DFT-r2SCAN gives Sc3IrZn2 (P-3m1) a shear modulus of 60 GPa and a Young's modulus E of 152 GPa.
DFT-r2SCAN predicts that ZrRh6Zn (P4/mmm) has a shear modulus of 97 GPa and a Young's modulus E of 256 GPa.